Within r2SCAN+rVV10, an Au-for-Mg substitution in Ge1 La2 Mg1 O6 (space group R-3) (on 1 of 7 sublattice sites) is found to have a total spin magnetic moment of the cell of 1 μB and a highest spin magnetic moment among all atomic sites of 0.485 μB. A Ni-for-Ti substitution in rock-salt titanium nitride (on 1 of 16 sublattice sites) was studied in LDA (remark: doubtful: it includes the strain energy of another functional's geometry), where its ΔE<sub>sub</sub> equals 5.29 eV. Ga substituting for Zn in Y4Ag3Zn (space group P4/mmm) (1 in 4) was studied in HSE12s, where its near-Fermi-level density of states (DOS, window half-width ≈ 0.4 eV) equals 0.621 states/eV per atom. As1 Bi1 Cu6 S8 (space group F-43m) was studied in PET-MAD-S 1.6 (machine-learned potential), where its bulk modulus equals 76 GPa.